Pd5B [P21/c] by isotropic Eliashberg theory in PBEsol → isotropic Eliashberg Tc 0.0 K